Simulation summary

dried amorphous SiO2 surface with strained, exposed Si and a free OH density of 1.4 nm⁻², C atom (in C3H7O; bonded to H, O and 2 C) of reacted iPrOH (split into C3H7O (on Si) and H (on O)), coverage 0.69 per nm² by HSE06 ΔSCF on r²SCAN+rVV10 geometries (remark: not checked against measurements; one small patch, and a learned potential made the glass; the surface is metastable, as it has a lower form; other products may be lower) → core-level C 1s binding-energy shift (relative to C bonded to H, O and 2 C in gaseous iPrOH) 0.33 eV